DFT results

BaMn3O4 (Cmmm, #65) by DFT-PBEsol → density 5.224 g/cm³, mean distance to the nearest neighbour 2.030 Å, lattice constant a 5.517 Å, lattice constant b 11.09 Å, lattice constant c 3.806 Å, mean distance from the Mn site to its 4 nearest neighbours 1.938 Å
K2PdHg2Cl8 (C2/m, #12), biaxially strained by -1.5% in the (100) plane by DFT-PBEsol → volume 25.7 Å³ per atom